First-principles data

r²SCAN+rVV10 gives orthorhombic ReVMo2Te8 (Imm2) a mean atomic volume of 25.5 Å3/atom. optB88-vdW predicts that FeCu2Al4 (R-3m) (remark: doubtful: it includes the strain energy of another functional's geometry) has a structural energy difference relative to the R3m form of -29.83 meV/atom. OFR2 predicts that tetragonal AuTi3 (P4/mmm) has a theoretical band gap Eg of 0.00 eV. When AuTi3 (A15, Pm-3n) is measured, the band gap is 0 eV (a metal, no gap). PET-OMat-S (machine-learned potential) gives Ru5Al2In (Cmmm) a lowest zone-center optical phonon frequency (negative if imaginary) of 81.69 cm⁻¹. MACE-MPA-0 (machine-learned potential) predicts that monoclinic Cu3HgPd (C2/c) (remark: without LO-TO splitting) has an ω_max(Γ) of 202 cm⁻¹. PBEsol+DMFT gives rhombohedral H2TaNbO6 (R3) a largest persistent d-electron local moment in the paramagnet of 0.000 μ_B and a maximum instantaneous local moment of a d shell of 1.340 μ_B. PET-MAD-S 1.6 (machine-learned potential) gives rhombohedral AgBaCl6 (R-3m) a lowest zone-center optical phonon frequency (negative if imaginary) of 43.37 cm⁻¹. PBE0 predicts that hexagonal KCdCO3H (P-6m2) (cell parameters taken from KCdCO3F) has a theoretical band gap Eg of 3.21 eV. MACE-MPA-0+D3(BJ) (machine-learned potential) predicts that trigonal RuSrTeO6 (P312) has a mean atomic volume of 14.4 Å3/atom. DFT-r2SCAN gives orthorhombic CrZrSi4C6 (Pmm2) (-2% uniaxial deformation along [001]) a net magnetization of 0.16 μ_B/atom. DFT (LDA) gives Ag2CdSiSe4 (Pmn21) (remark: doubtful: it includes the strain energy of another functional's geometry) an E_form of -0.28 eV atom⁻¹. DFT (LDA) predicts that Ti2ZrSe2Te4 (P3m1) (-1.6% biaxial strain in the (0001) plane) has a near-Fermi-level density of states (DOS, window half-width ≈ 0.2 eV) of 0.790 states/eV per atom. DFT (LDA) gives tetragonal InAg4Ba2Si3 (P-4m2) an E_form of -0.27 eV atom⁻¹. DFT-HSE06 predicts that tetra-auricupride (CuAu) (remark: doubtful: it relaxed to a cell whose proportions differ from the given one's by over 8%) has a theoretical band gap Eg of 0.00 eV. DFT-r2SCAN predicts that orthorhombic In5FeZr6 (Immm) has a net magnetization of 0.16 μ_B/atom. mBJ predicts that orthorhombic Sc3LaO6 (Imm2) (biaxial ε∥ = +0.5%, (010) plane) (remark: doubtful) has a me* of 7.27 m_e. PET-MAD-S 1.6 (machine-learned potential) predicts that monoclinic VNb2SiGe5 (C2) has a lowest zone-center optical phonon frequency (negative if imaginary) of 122.0 cm⁻¹. MACE-MPA-0 (machine-learned potential) predicts that rhombohedral PbInPd4Mn2 (R-3m) has a single-crystal elastic constant C11 of 172.7 GPa, a single-crystal elastic constant C12 of 95.78 GPa, a single-crystal elastic constant C13 of 78.25 GPa, a single-crystal elastic constant C33 of 179.6 GPa and a single-crystal elastic constant C44 of 19.98 GPa. DFT (LDA) predicts that tetragonal CuNiCo2 (P4mm) has a near-Fermi-level density of states (DOS, window half-width ≈ 0.2 eV) of 1.024 states/eV per atom, a mean Fermi speed of 2.878 10⁵ m/s, a spin polarization P close to the Fermi level of -59.02 %, a largest local spin magnetic moment μ_spin of 1.523 μ_B, a MAE per atom (> 0 for easy axis) of -0.019 meV/atom and a Ku of -0.292 MJ/m³. GW (G₀W₀@PBEsol) predicts that tetragonal Cd3Be2SSe4 (I-4m2) (biaxial ε∥ = +1.5%, (001) plane) has a theoretical band gap Eg of 1.87 eV. PET-OMat-S (machine-learned potential) gives tetragonal Ni3Nb2 (I4/mmm) a single-crystal elastic constant C11 of 184.6 GPa, a single-crystal elastic constant C12 of 205.4 GPa, a single-crystal elastic constant C13 of 169.8 GPa, a single-crystal elastic constant C33 of 250.3 GPa and a single-crystal elastic constant C44 of 49.34 GPa. SevenNet-l3i5 (machine-learned potential) predicts that orthorhombic CuCo2Ca2 (Immm) (remark: doubtful: it relaxed to a cell whose proportions differ from the given one's by over 8%) has a bulk modulus B0 of 59 GPa. LDA (VWN) predicts that Sc3CoPt2 (P4/mmm) (at 8 GPa) (remark: doubtful) has a largest local spin magnetic moment μ_spin of 0.199 μ_B. DFT-r2SCAN predicts that tetragonal Al2GeS (I-42d) has an E_form of -0.51 eV atom⁻¹.